r2SCAN gives GaIn3P4 in Amm2, #38 (ε_biax = +1.5% in the (001) plane) (remark: without LO-TO splitting) a maximum zone-center phonon frequency (no LO-TO splitting) of 340 1/cm.